Calculated properties

- rutile tin dioxide, Zn atom occupying a Sn lattice site next to a Sb atom occupying a Sn lattice site (Zn<sub>Sn</sub>–Sb<sub>Sn</sub>), charge 0, spin 1/2, about Cs symmetry, nucleus: Sn with 6 O at 2.06 to 2.08 Å, 4.8 Å from the atom with the most spin, mean of 2 alike: PBEsol on HSE06 geometries (remark: the isotropic part lacks core polarization) isotropic ¹¹⁹Sn hyperfine coupling a 23.5 MHz, axial ¹¹⁹Sn hyperfine coupling b (A∥ = a + 2b) -0.20 MHz
- aqueous reaction with reactants SiF<sub>3</sub>(NHBH<sub>2</sub>) and HF and products BH<sub>2</sub>(NH<sub>2</sub>) and SiF<sub>4</sub>, in pure water, 1 M undissociated molecules, continuum solvation only: LC-ωPBE-D3(BJ)/SMD//B3LYP-D4 (remark: checked against only a few measurements; the continuum hydrates HF too weakly) Gibbs energy of reaction at 25 °C -62.8 kJ/mol
- gas-phase ion-pair formation e⁻ + IrCp(NCMe) → IrCp⁻ + MeCN⁺ + e⁻, NCMe: acetonitrile: PBE0-D3(BJ)//ωB97X-D3(BJ) (remark: not checked against measurements) thermochemical threshold energy at 0 K 13.83 eV
- unpassivated Co(0001) surface, reaction AlMe* → Al* + Me* (further dissociation; following AlMe3 → AlMe2* + Me* and then AlMe2* → AlMe* + Me*; the grafted Al is bonded to three Co of the surface), 0.84 nm² slab cell: rev-vdW-DF2//r2SCAN+rVV10 (remark: not checked against measurements) activation barrier 1.24 eV, reverse barrier 0.50 eV
- low-density amorphous InGaZnO<sub>4</sub> (4.75 g/cm³), Zn atom (neighbours O at 1.88, 1.89 and 1.92 Å; nearest metal Ga at 3.04 Å; 2.85 Å from the defect) at an O vacancy (charge +2; the missing O was bonded to 1 In and 3 Zn; nearest metals Zn at 2.0 Å, Zn at 2.5 Å, In at 2.5 Å, Zn at 2.9 Å and Zn at 3.2 Å): r²SCAN (remark: not checked against measurements; a learned potential made the glass; without the cell's charged background, about 0.2 eV higher per unit of positive charge; with the core hole its sign may differ) initial-state Zn 1s binding-energy shift (relative to its element's mean in the defect-free film) 0.80 eV, initial-state Zn 1s binding-energy shift (relative to the same atom without the defect) 0.72 eV
- amorphous indium-zinc oxide (1:2 In:Zn), In atom (with a share of the trapped electrons; neighbours O at 2.18, 2.19, 2.20 and 2.46 Å; nearest metal Zn at 2.54 Å; 3.93 Å from the defect) at interstitial H (charge -1; as a hydroxyl; nearest metals Zn at 2.3 Å, Zn at 2.5 Å, In at 2.6 Å, In at 2.6 Å and In at 2.8 Å): r²SCAN (remark: such values missed their lab check, which had only other elements; a learned potential made the glass; it may ionize in a larger cell; metals trap two of the electrons, and in HSE06 such forms are almost never as stable as charge +1; includes a lasting rearrangement of the glass) quadrupole coupling C_Q of ¹¹⁵In -262 MHz, field-gradient asymmetry η 0.20
- Ni2Al3 in P-3m1, interstitial S, most stable site, S takes a site of Ni and pushes that atom out, S next to 7 Al, host Ni displaced off the lattice sites, S taken from H2S with release of H2: r2SCAN+rVV10 on rescaled r2SCAN geometries (remark: not checked against measurements; the lowest interstitial has a host atom off its site, which may take a high barrier to reach; in the undisturbed crystal it would dissolve less, bind to vacancies more strongly and perhaps move faster) solution energy (without zero-point energy) 1.34 eV, solution energy (with zero-point energy from r2SCAN) 1.25 eV
- amorphous Ga-Zn oxide (Ga:Zn = 1:2), Ga atom (bonded to 4 O; 3.90 Å from the defect) at interstitial H (charge -1; as a hydroxyl; nearest metals Ga at 2.3 Å, Ga at 2.5 Å, Ga at 2.5 Å, Zn at 3.0 Å and Zn at 3.5 Å): r²SCAN (remark: such values missed their lab check; a learned potential made the glass; metals trap two of the electrons, and in HSE06 such forms are almost never as stable as charge +1) quadrupole coupling C_Q of ⁷¹Ga 11.3 MHz, field-gradient asymmetry η 0.72
- amorphous In-Ga-Zn-O (In:Ga:Zn = 2:1:2), 15 O atoms (those within 4 Å of the defect) at an O vacancy holding two H (charge 0; as two H on metals; the missing O was bonded to 1 In, 1 Ga and 1 Zn; nearest metals Ga at 1.7 Å, Zn at 2.1 Å, In at 2.2 Å, Zn at 3.4 Å and Ga at 3.5 Å): r²SCAN (remark: not checked against measurements; a learned potential made the glass) mean initial-state O 1s binding-energy shift (relative to the same atoms without the defect) -0.03 eV
- gaseous MoCl3(OEt), name: trichloro(ethoxo)molybdenum: G0W0@ωB97X-D3(BJ)//ωB97X-D3(BJ) (remark: not checked against measurements) binding energy of occupied level 19 (counted from the highest, with levels of like energy grouped) 21.4 eV, binding energy of occupied level 20 (counted from the highest, with levels of like energy grouped) 24.6 eV, binding energy of occupied level 21 (counted from the highest, with levels of like energy grouped) 25.0 eV, binding energy of occupied level 22 (counted from the highest, with levels of like energy grouped) 31.3 eV
- H_i in a-In<sub>2</sub>O<sub>3</sub>, sample #6 (180 atoms), Fermi level at the CBM, relative to ½H<sub>2</sub>: DD-PBE0 (remark: a learned potential made the glass; the activation energy is too high, to judge by measurements) lowest formation energy plus long-range migration barrier (charge +1) -0.04 eV
- one P atom on free-standing monolayer 1H-WS<sub>2</sub> lacking two S atoms, one from each face and as near each other as possible, where the atom lands: rev-vdW-DF2 on r2SCAN+rVV10 geometries net spin moment 1 μB